DFT results

crystal	functional	remark	log10 of the forward rate constant in s⁻¹ (200 °C)	log10 of the forward rate constant in s⁻¹ (300 °C)	log10 of the forward rate constant in s⁻¹ (400 °C)	log10 of the backward rate constant in s⁻¹ (300 °C, per site at unit coverages)
the reaction CHC* → CH* + C* on Mo(321)	harmonic transition-state theory on r2SCAN+rVV10//rev-vdW-DF2	the same calculation in rev-vdW-DF2 missed its lab check on barriers	-1.7	0.9	2.8	2.7